Computed values

Task: estimate the PBEsol result for La6CuZn in P4/mmm.
Answer: formation enthalpy -0.09 eV atom⁻¹

Q: What does r2SCAN+rVV10 give for CaPtN in P42/mmc?
A: The formation enthalpy is -0.85 eV atom⁻¹.

Q: What does r2SCAN+rVV10 give for CsPdCl3 in Pm-3m?
A: The formation enthalpy is -1.43 eV atom⁻¹.

Q: What does r2SCAN+rVV10 give for Li6GeSi in P21/m?
A: The formation enthalpy is -0.29 eV atom⁻¹.

Task: estimate the HSE06+D3 result for BaYAgTe3 in Cmcm.
Answer: formation enthalpy -1.52 eV atom⁻¹

Q: What does r2SCAN give for Li4TiGeO6 in Cm?
A: The formation enthalpy is -2.46 eV atom⁻¹.

Q: What does r2SCAN give for potassium hexaboride in Pm-3m?
A: The formation enthalpy is -0.08 eV atom⁻¹.

Task: estimate the r2SCAN result for ScNb3S5 in P1.
Answer: formation enthalpy -1.35 eV atom⁻¹

Task: estimate the r2SCAN result for Mg4Ti4C3O5 in R-3m.
Answer: formation enthalpy -2.21 eV atom⁻¹

Q: What does r2SCAN give for Sr2PdC3 in P3m1?
A: The formation enthalpy is -0.24 eV atom⁻¹.

Task: estimate the r2SCAN result for PdBe4Zn in R3m.
Answer: formation enthalpy -0.19 eV atom⁻¹

In the lab, Li2Si2O5 (Ccc2) shows a formation enthalpy of -602.5 kcal/mol (298 K, crystalline, from the elements).
Q: What does r2SCAN give for lithium disilicate in Ccc2?
A: The formation enthalpy is -2.83 eV atom⁻¹.

Q: What does r2SCAN give for LiPtIn2 in Fm-3m?
A: The formation enthalpy is -0.59 eV atom⁻¹.

Task: estimate the r2SCAN result for Li2PdGa in F-43m.
Answer: formation enthalpy -0.54 eV atom⁻¹

Q: What does LDA give for TaWAl6 in P4/mmm?
A: The formation enthalpy is -0.23 eV atom⁻¹.

Q: What does r2SCAN give for Cs2UO2Br4 in C2/m?
A: The formation enthalpy is -2.30 eV atom⁻¹.

Task: estimate the r2SCAN result for Lu2RuZn in Fm-3m.
Answer: formation enthalpy -0.44 eV atom⁻¹

Task: estimate the r2SCAN+rVV10 result for ScVN2 in P63/mmc.
Answer: formation enthalpy -1.78 eV atom⁻¹

Task: estimate the r2SCAN result for Cs3PdC2 in P-31m.
Answer: formation enthalpy 0.01 eV atom⁻¹

Task: estimate the r2SCAN result for AgAuCd2 in Fm-3m.
Answer: formation enthalpy -0.16 eV atom⁻¹

Q: What does r2SCAN give for PdAu2 in Immm?
A: The formation enthalpy is -0.10 eV atom⁻¹.

Task: estimate the r2SCAN result for RbCu2Si in P-6m2.
Answer: formation enthalpy -0.04 eV atom⁻¹

Task: estimate the r2SCAN result for lanthanum sulfide bromide in P21/c.
Answer: formation enthalpy -2.45 eV atom⁻¹

Q: What does PBE give for LiCa2In in Fm-3m?
A: The formation enthalpy is -0.32 eV atom⁻¹.